DFT results

compound & space group & case & method & result \\
\hline
MgAl₁₀O₁₆ & No. 160 & N at the O position (site 1 of 8), 1 of 16 replaced & SCAN & calculated widest gap near the Fermi level 4.157 eV; calculated gap between filled and empty levels 0.805 eV \\
TiSi3TaC5 & P3m1 & N substituting for C (site 2 of 5), 1 in 20 & PBEsol & substitution energy -1.64 eV \\